{"formula": "Nb₃AlC₂", "sg": "P6₃/mmc", "xc": "r²SCAN", "theoretical density [g/cm^3]": 6.795, "mean nearest-neighbour distance [angstrom]": 2.305, "lattice parameter a [angstrom]": 3.115, "c [angstrom]": 19.18, "mean distance between the Nb site and its first-shell neighbors [angstrom]": 2.207}